DFT results

FeCoPdNi in Pmmm, no. 47 by SevenNet-0 (machine-learned potential) -> cell volume per atom 12.3 Å³/atom
Zn2HfSiO6 in R3, no. 146 by PBE -> cell volume per atom 10.5 Å³/atom